Computed values

Q: What does HISS give for the nitrogen-on-oxygen substitutional defect in InGaZnO₄ (amorphous) (remark: a learned potential made the glass; not checked against measurements, and a related check on crystals missed; a single hole may be bound too weakly)?
A: The standard deviation over sites of the effective correlation energy U is 0.59 eV.